Simulation summary

hydroxylated wurtzite ZnO(0001) with 5.6 bridging OH/nm², reaction O-ZnEt* + O → O-ZnO* + Et (ligand's substitution by a radical; following O-H* + ZnEt2 → O-ZnEt* + C2H6; the grafted Zn is bonded to one O and one OH of the surface), cell cross-section 1.08 nm² parallel to the surface by rev-vdW-DF2//r2SCAN+rVV10 (remark: not checked against measurements; charge probably enters the slab's conduction band, so it's sensitive to the k-mesh and method; its electronic state is in doubt; the polar slab has an unscreened field; the surface has already gained unpaired spins) → adsorption energy before reaction (negative if bound) -2.27 eV
Ru(0001)-(1×1)-H with H in all fcc hollows, C atom (bonded to 3 H and N; one of 2 alike) of intact adsorbed SiH3(NMe2), adsorbed at an areal density of 0.99/nm² by r2SCAN ΔSCF on r2SCAN+rVV10 geometries (remark: not checked against measurements) → core-level C 1s binding-energy shift (relative to C bonded to 3 H and N in gaseous SiH3(NMe2), after adding the adsorbate-free surface's work function) -0.91 eV, initial-state part of the C 1s shift (relative to C bonded to 3 H and N in gaseous SiH3(NMe2), after adding the adsorbate-free surface's work function) 1.16 eV, final-state (screening) part of the C 1s shift (relative to C bonded to 3 H and N in gaseous SiH3(NMe2), after adding the adsorbate-free surface's work function) -2.07 eV
the gas-phase oxidative addition Ru(Me-amd)2(CO) + HCl → RuH(Me-amd)2Cl(CO), Me-amd: N,N'-dimethylacetamidinate by ωB97M-V//ωB97X-D3(BJ) (remark: this method missed its lab check on transition metals' reaction enthalpies; a species has a lower, rearranged form; the path may end in a higher isomer of the product) → ΔG of reaction at 100 °C and 1 bar 0.3 kJ mol⁻¹, ΔG of reaction at 200 °C and 1 bar 16.4 kJ mol⁻¹, ΔG of reaction at 300 °C and 1 bar 32.1 kJ mol⁻¹
BN (space group F-43m), interstitial H, neutral, 1 unpaired electron by HSE06 (partly with r2SCAN force constants) + T-matrix (remark: not checked against measurements; leaves out scattering by the defect's spin or reorientation; from a small supercell, whose images affect the defect strongly) → minimum resonant phonon-scattering frequency, sharp or broad, from the phase shifts δ(ω) 11 THz
adsorbate-free Ti(0001), C atom (in C2H3O; bonded to O and C, and to 3 Ti of the surface) of reacted acetic acid (split into C2H3O (on Ti) and OH (on Ti)), adsorbed at an areal density of 0.84/nm² by r2SCAN on r2SCAN+rVV10 geometries (remark: other products may be lower) → initial-state Bader charge of C (no core hole) -0.33 e, Bader charge on C in the core-hole state, including the charge of the hole -0.79 e, Bader electrons gained by the adsorbate upon core-hole creation (overestimates the charge transfer) 0.78
the aqueous cleavage of the V-O bond of VO(OH)2-OVO(OH)2 (a cluster model of V2O5) by HF, 3 further explicit waters, etchant at 1 mol/L, a path on which the metal first binds the new group by ωB97M-V/SMD//B3LYP-D4 (remark: this method missed its lab check; includes the metal's uptake of water; the metal may hold too few waters; forms with a further bridge, which can be much lower, were left out) → Gibbs free energy of the reactant complex relative to the separated reactants at 25 °C 29.8 kJ mol⁻¹, ΔG for forming the first intermediate, with the bond unbroken and a new non-water ligand on the metal, from the separate reactants at 25 °C 2.8 kJ mol⁻¹, G_rel of the 2nd TS (H transfer, 25 °C, reference: reactants at infinite separation) 42.5 kJ mol⁻¹, relative Gibbs energy ΔG of INT2 (bond uncleaved, incoming non-water group bound to the metal, 25 °C, separated reactants as zero) 21.3 kJ mol⁻¹, Gibbs free energy change from the isolated reactants to transition state 3 (vanadium–oxygen bond scission) at 25 °C 43.8 kJ mol⁻¹
Mg3CdTe4 (space group P-43m, No. 215), interstitial As, ordered compound, μi set to the pure elements by r2SCAN+rVV10 with HSE06 band edges (remark: a lower state may be missing; not checked against measurements) → E_form (EF at midgap) 2.50 eV, defect charge state q (EF at midgap) 1 e
InAlP2 (space group P-4m2, No. 115), Ba dopant on an Al site by DD-RSH-CAM (remark: this method missed its lab check) → trap level Et − Ev (0/−) 0.77 eV, trap depth Ec − Et (0/−) 1.60 eV
polar orthorhombic (Pca21) Hf0.5Zr0.5O2 with Sr on 3.12% of the cation sites and compensating vacancies on 1.56% of the O sites, clamped to the polar phase's (111) plane at 0% biaxial strain, in its own lowest orientation, one quasi-random Zr16Hf15SrO63 cell by r2SCAN+rVV10 → ECN of O 3.4, mean bond distance of O to its bonded neighbours 2.137 Å
gaseous Mo(C2Me2)(CO)4, name: (2-butyne)tetracarbonylmolybdenum by binary-encounter-Bethe (BEB) theory on G0W0 levels//ωB97X-D3(BJ) (remark: not checked against measurements) → Maxwellian electron-impact ionization rate coefficient at Te = 2 eV 1.3e-15 m³/s, Maxwellian electron-impact ionization rate coefficient at Te = 3 eV 7.6e-15 m³/s, Maxwellian electron-impact ionization rate coefficient at Te = 5 eV 4.1e-14 m³/s, Maxwellian electron-impact ionization rate coefficient at Te = 10 eV 2e-13 m³/s
amorphous In-Zn mixed oxide with a molar In-to-Zn ratio of 1:5, O atom (bonded to 4 Zn; 2.27 Å from the defect) at interstitial H (charge +1; as a hydroxyl; nearest metals Zn at 2.4 Å, Zn at 2.4 Å, Zn at 2.6 Å, Zn at 2.6 Å and In at 2.7 Å) by LAK on r2SCAN geometries (remark: such values missed their lab check; a learned potential made the glass) → electric quadrupole coupling constant C_Q of the O-17 nucleus 2.20 MHz
amorphous InGaZnO4 generated with a cooling rate of 3 K/ps, O atom (bonded to 2 In and 1 Zn; to 3 In without the defect; 2.07 Å from the defect) at an O vacancy (charge +2; the missing O was bonded to 2 In, 1 Ga and 1 Zn; nearest metals Zn at 2.3 Å, Ga at 2.3 Å, In at 2.4 Å, In at 2.4 Å and Zn at 3.7 Å) by LAK on r2SCAN geometries (remark: such values missed their lab check; a learned potential made the glass) → electric quadrupole coupling constant C_Q of the O-17 nucleus 4.35 MHz
adsorbate-free Ta(110), F atom (bonded to 3 Ta of the surface; one of 5 alike) of reacted SF6 (split into FS (on Ta) and 5 × F (on Ta)), adsorbed at an areal density of 0.81/nm² by r2SCAN on r2SCAN+rVV10 geometries (remark: other products may be lower) → initial-state Bader charge of F (no core hole) -0.77 e, Bader charge on F in the core-hole state, including the charge of the hole -0.08 e, Bader electrons gained by the adsorbate upon core-hole creation (overestimates the charge transfer) 0.35, range of initial-state F 1s core-level shifts among like atoms (max − min) 0.24 eV
Sb diffusion along the Σ11 (113)[1-10] symmetric tilt grain boundary in fcc Ir by RPBE (remark: the same calculation in r2SCAN missed its lab check) → E(substitutional Sb) − E(most stable Sb state there) 0.00 eV, energy of the Sb–vacancy pair on the Ir lattice sites above the Sb ground-state configuration there 0.48 eV
pristine C54 TiSi2(001), Cl atom (bonded to Ti of the surface) of reacted SiMeCl3 (split into CH3Cl2Si (on Si and Ti) and Cl (on Ti)), adsorbed at an areal density of 0.64/nm² by r2SCAN ΔSCF on r2SCAN+rVV10 geometries (remark: its lab check passed, but had no case like this; the thin slab distorts; the surface is metastable, as it has a lower form; other products may be lower) → Cl 2p3/2 binding energy (referenced to the Fermi level, calibrated to one measured line) 198.18 eV
bare β-Si3N4(0001), surface Si atom (bonded to 3 N, and to O of the adsorbate; 0.3 Å below the adsorbate-free surface's top heavy atom) beside reacted Mo(CO)6 (split into C5MoO5 (on N and Si) and CO (on N and Si)), coverage 0.67 per nm² by r2SCAN ΔSCF on r2SCAN+rVV10 geometries (remark: its lab check passed, but had no case like this; the surface is metastable, as it has a lower form; other products may be lower) → BE(Si 2p3/2) relative to E_vac of the surface prior to adsorption (single-line experimental calibration) 107.02 eV, Si 2p3/2 CLS relative to the substrate component 0.21 eV, Si 2p3/2 BE shift from the substrate line (initial-state part only) 0.24 eV, Si 2p3/2 final-state shift vs. the substrate line -0.03 eV